Computed values

* SnGeSSe [P2₁/m, no. 11]: LDA (VWN) (remark: doubtful) electron effective mass 0.33 m_e
* NaPSe3 [C2/m]: DFT (r2SCAN) (remark: doubtful) electron effective mass 1.21 m_e
* Ag₃BrI₂ [Imm2, no. 44]: DFT (PBEsol) electron effective mass 0.16 m_e
* NaMg₂InSe₄ [I4̄2m, no. 121]: PBEsol+D3 electron effective mass 0.20 m_e
* Ga2AlP3 [C222]: DFT (PBEsol) electron effective mass 0.37 m_e
* Na₄MgZnCl₄Br₄ [Immm, no. 71]: rMS-RPBEl electron effective mass 0.54 m_e
* Sr4CaTe5 [I4/mmm]: DFT (r2SCAN) (remark: doubtful) electron effective mass 0.36 m_e
* MgCd₂HgTe₄ [P3m1, no. 156]: DFT (r2SCAN) electron effective mass 0.08 m_e
* Rb₄CdP₂ [R3̄m, no. 166]: DFT (PBEsol) electron effective mass 0.26 m_e
* Ir₂IBr₅ [P1, no. 1]: r2SCAN+rVV10 electron effective mass 0.97 m_e
* Sb₂Ga₂O₄SeS [I4mm, no. 107]: vdW-DF2 electron effective mass 0.30 m_e
* Y₂Ag₂ZrTiS₈ [C2/m, no. 12]: DFT (PBEsol) (remark: doubtful: the gap is so narrow that the bands may be inverted) electron effective mass 0.32 m_e